Computed values

compound; space group; theory; shear elastic modulus [GPa]; elastic modulus [GPa]; measured
Zr5Pd6Sn9; R3m; r2SCAN; 37; 98; -
CoN2Re; #174; r2SCAN; 113; 295; -
Al8Sb3As5; P-42m; r²SCAN+rVV10; 39; 98; -
BaP2Ru2; #139; r2SCAN; 52; 133; -
GdO4Ru; #15; r2SCAN; 76; 197; -
V2W; #69; r2SCAN; 77; 208; -
F12MnV2; #148; r²SCAN+U+rVV10; 15; 37; -
FeMnO4Y; #12; r2SCAN; 55; 145; -
Na2ZrSnTe4; P2/c; r²SCAN+rVV10; 21; 51; -
Au2Re2TaTi2; #139; r2SCAN; 104; 270; -
HfSi2Tc; #55; r2SCAN; 104; 264; -
monoclinic BiO3Sr; -; r2SCAN; 56; 145; -
Bi6S5Se2Te4Zn2; #156; r²SCAN+rVV10; 19; 48; -
Cs2HfNO3Sc; #11; r²SCAN+rVV10; 30; 78; -
HgMo4S8; #36; r2SCAN; 16; 39; -
Cl3Co3CuO10Si4; #8; r²SCAN+U+rVV10; 27; 71; -
Ga33O47; #6; r2SCAN; 72; 188; -
B3F12Y; #226; r2SCAN; 19; 49; -
AlSb3Ti5; #193; r2SCAN; 74; 184; -
CsTe3Th2; #194; r2SCAN; 15; 38; -
Ge2Si; #74; r2SCAN; 60; 145; -
BiNi; #63; LDA; 37; 99; -
PdS2Se2SnSr; #125; r2SCAN; 15; 38; -
CdMg6Ni3Sb3Te6Zn2; #156; r²SCAN+rVV10; 30; 78; -
Ba2SiTe4; #11; r²SCAN+rVV10; 12; 31; -
Pt2Bi3Br2; R-3m; r²SCAN+D4; 8; 22; -
Co2Si; #62; r2SCAN; 117; 302; Young's modulus 150 GPa
Cu3O4; #12; r²SCAN+U; 35; 95; -
MoNb3Te2; #99; r²SCAN+rVV10; 27; 72; -
Ti12Si17As7; Amm2; r2SCAN; 107; 253; -
MoS8; #2; r²SCAN+D4; 14; 34; -
Ba2NO7Ti4; #139; r2SCAN; 86; 219; -